1. Cu2ZnSiSeS3 (Cm): HSE calculated energy band gap 2.3 eV
2. Zn5TeSe4 (I-4): G0W0 with spin-orbit coupling calculated energy band gap 2.5 eV
3. TlSeS (C2): G0W0 with spin-orbit coupling calculated energy band gap 1.5 eV
4. CsDy2Cu3S5 (Cmcm): HSE (remark: 4f levels left out) calculated energy band gap 2.4 eV
5. Fe3B4 (Immm): r²SCAN calculated energy band gap 0.0 eV
6. Lu4Zr3O12 (P-1): r²SCAN calculated energy band gap 4.6 eV
7. Rh2Al5 (P63/mmc): r²SCAN calculated energy band gap 0.0 eV
8. Na6CeO5 (I4mm): HSE calculated energy band gap 4.1 eV